According to SCAN, MgSc2Rh (P4/mmm) (remark: doubtful) has a DOS within ~0.2 eV of E$_F$ of 0.723 states/eV per atom and a ⟨v$_F$⟩ of 3.190 10⁵ m/s.
According to DFT (LDA), AgNbSi$_2$ (P4/nmm, #129) has a DOS within ~0.2 eV of E$_F$ of 0.253 states/eV per atom.